Computed values

- MoReS4, sheet, +3% biaxial strain in its plane: optB88-vdW work function 4.64 eV